Calculated properties

Within r2SCAN+rVV10//rev-vdW-DF2, the elementary step Ir(CO)2* + * → Ir(CO)* + CO* on Ir(100) (remark: the same calculation in rev-vdW-DF2 missed its lab check; DFT didn't follow the whole path) is found to have an energy barrier for the surface reaction from the adsorbed initial state of 0.09 eV.